DFT results

| Compound | Symmetry | System | Theory | Result |
|---|---|---|---|---|
| CuNiSc (010) | No. 63 | spin-restricted | r2SCAN | E_vac − E_F 2.7 eV |
| Ni4FeGd | No. 65 | - | r2SCAN | shear modulus 73 GPa; Young modulus 188 GPa |
| ScNi2In | Fm-3m | - | r2SCAN+rVV10 | shear modulus 62 GPa; Young modulus 162 GPa |
| O3-NaScO2 | R-3m | - | HSE06 | magnetic moment 0.0 Bohr magnetons per atom |
| ScMo | Fd-3m | (111) surface | r2SCAN | surface energy per unit area 1.3 J/m^2 |
| Na5SnBi4 | P4/mmm | - | r2SCAN+rVV10 | incompressibility 34 GPa |
| In2Zr5C3 | No. 166 | - | r2SCAN | ρ_calc 6.91 g/cc; atomisation energy per atom 6.49 eV atom⁻¹; density of states at the Fermi level 0.244 per eV per atom |
| WLa2N3 (101) | No. 71 | - | r2SCAN | E_vac − E_F 2.2 eV |
| W2TiO8 | No. 15 | - | HSE06 with spin-orbit coupling where it matters, over all directions | average electron effective mass 1.77 m0 |
| Cd2V2O7 | C2/m | - | HSE06 | calculated energy band gap 4.0 eV |
| olivine-type Cd2GeO4 | Pnma | - | HSEsol | static relative permittivity 9 |
| GaHg2AgSe4 (001) | No. 121 | - | r2SCAN+rVV10 | VBM depth below vacuum 5.5 eV |